Computed values

When Al2Pd3La2 (space group Cmcm, #63) is calculated with DFT (r2SCAN), the interband ε_2 at 3 eV is 14 and the interband ε_2 at 5 eV is 7.1.

We ran r2SCAN+rVV10 on TaSeS (space group R3m, #160) and found that its interband ε_2 at 0.5 eV is 0.00, its interband ε_2 at 0.75 eV is 1.1, its interband ε_2 at 1 eV is 1.8, its interband ε_2 at 1.25 eV is 1.4, its interband ε_2 at 1.5 eV is 3.7 and its interband ε_2 at 2 eV is 3.6.

We ran DFT (r2SCAN) on Sr2Ru2Si2C (space group C2/m) and found that its interband ε_2 at 3 eV is 9.5 and its interband ε_2 at 5 eV is 5.8.

When CuPt6Rh (space group P4/mmm, #123) is calculated with DFT (r2SCAN), the interband ε_2 at 3 eV is 12 and the interband ε_2 at 5 eV is 4.7.